crystal & system & functional & remark & electron work function [eV] \\
\hline
Pt-Sn compound PtSn & (10$\bar{1}$0) surface slab, around 7 angstroms thick, outermost tin swapped out for germanium & LDA & doubtful & 4.82 \\